First-principles data

Formula, Space group, Method, Volume per atom [Å3/atom]
monoclinic ordered Sb2Se0.5Te2.5, "Cm, No. 8", MACE-MPA-0 (machine-learned potential), 33.4
monoclinic TaAsP, "Cm, No. 8", PBEsol, 16.7